With r²SCAN+rVV10, we obtain for triclinic Li2Pt2Sn(100) [P-1] a work function Φ of 3.1 eV.
Calculations on orthorhombic LaY2Te4(130) [Cmcm] with r²SCAN+rVV10 yield a work function Φ of 3.2 eV.
With DFT (r2SCAN), we obtain for cubic NbRhSb(110) [F-43m] a work function Φ of 4.6 eV.
With DFT (r2SCAN), we obtain for tetragonal HfTiSb(116) [I4/mmm] a work function Φ of 3.8 eV.
Calculations on cubic Zr4Pt2N(100) [Fd-3m] with r²SCAN+rVV10 yield a work function Φ of 3.6 eV.
With DFT (r2SCAN), we obtain for tetragonal Mn3Co3Ga2(112) [P-4m2] a work function Φ of 4.7 eV.
With r²SCAN+rVV10, we obtain for orthorhombic BaIn(010) [Cmcm] a work function Φ of 2.2 eV.
Calculations on orthorhombic RbNa3Hg4(221) [Pmma] with DFT (r2SCAN) yield a work function Φ of 2.6 eV.
Calculations on the (111) surface of NdNiGe2 [Cmcm] (no spin) with DFT (r2SCAN) yield a work function Φ of 4.0 eV.
With DFT (r2SCAN), we obtain for the (111) surface of Hf5VSi4 [P4/m] a work function Φ of 4.3 eV.
With DFT (r2SCAN), we obtain for the (130) surface of Hf4N5 [I4/m] a work function Φ of 2.6 eV.
Calculations on rhombohedral Ti3Al2(10-11) [R-3m] with DFT (r2SCAN) yield a work function Φ of 4.1 eV.